r²SCAN predicts that the (1 0 0) surface of orthorhombic UBN [Cmcm, no. 63] (film 7.1 angstroms in thickness) has an E_surf of 2.61 J/m^2.
HSE predicts that the (0 0 1) surface of tetragonal Hf₂CrN₃ [I4/mmm, no. 139] (film 6.6 angstroms in thickness) has a total magnetic moment per atom of 0.54 μB per atom.
WC predicts that Mg6Y2Zr [P6/mmm] has a mean atomic volume of 24.2 Å³/atom.
PET-MAD-S 1.6+D3(BJ) (machine-learned potential) gives monoclinic PoHgSe₂ [C2/m, no. 12] a formation enthalpy of -0.16 eV atom⁻¹.
PET-OMat-S (machine-learned potential) gives tetragonal HfWO₄ [I4₁md, no. 109] a mean atomic volume of 12.6 Å³/atom.
rVV10 gives a free-standing 2D crystal of monoclinic Pt₂S₃Se [P2/m, no. 10] (2 layers thick) an E_vac − E_VBM of 5.63 eV.
r²SCAN gives hexagonal Y₃CuAl₅ [P6̄2m, no. 189] a formation enthalpy of -0.55 eV atom⁻¹.
HSE predicts that tetragonal CdHgZn₂Te₄ [I4̄, no. 82] has a mean atomic volume of 32.0 Å³/atom.
r²SCAN predicts that the (0 0 1) surface of monoclinic Ni₂AuCu₈ [C2/m, no. 12] (film 16.5 angstroms in thickness) has a mean nearest-neighbour distance of 2.462 Å, a height difference between the highest and lowest nuclei in the film of 15.98 Å and a min. internuclear distance of 2.411 Å.
vdW-DF-C09 gives the (110) surface of TaMnCo2 [Fm-3m] (6.2 Å film) a density of states N(E) averaged over approximately EF ± 0.2 eV of 0.789 states/eV per atom, a spin polarisation near the Fermi level of -7.20 % and a highest spin moment of any atom of 3.594 Bohr magnetons.
MACE-MPA-0 (machine-learned potential) gives monoclinic Fe₁₀SnSi [C2/m, no. 12] a formation enthalpy of -0.01 eV atom⁻¹.
GGA-PBEsol gives Zr substituting for Ca in CaRh2Ge2 [I4/mmm] (1 in 5) a density of states N(E) averaged over approximately EF ± 0.4 eV of 0.420 states/eV per atom.
GGA-PBEsol gives the (0 0 1) surface of tetragonal Fe₈Sn [I4/mmm, no. 139] (film 5.3 angstroms in thickness) a workfunction of 4.68 eV.
HSE predicts that Ge-site In in orthorhombic Na₂Ga₂GeSe₆ [Fdd2, no. 43] (1 out of 4) (remark: doubtful) has a total magnetization of the cell of 1 Bohr magnetons.
GGA-PBEsol gives N-site Cl in B1 GaN (1 out of 27) a substitution energy of 2.32 eV.
r²SCAN predicts that a neutral Y vacancy in YTiIr2Al [I-4m2] (25-atom cell, from the pure elements) has a formation energy E_f of 4.17 eV.